SiI(ads) on (Ni,Si)-terminated NiSi(111) with O preadsorbed at 13.0 nm⁻², surface cell area 1.16 nm² by rev-vdW-DF2 (remark: the surface itself rearranges; the layer rearranges into a lower form than its reference; an adsorbed state may be short-lived; the layer has a lower arrangement that the search missed; may include a further rebuilding of the surface) -> shortest Si_ads–Si_surf distance 2.32 Å, shortest adsorbate-to-substrate Si–Ni bond distance 2.33 Å, adsorbate Si–I bond length 2.44 Å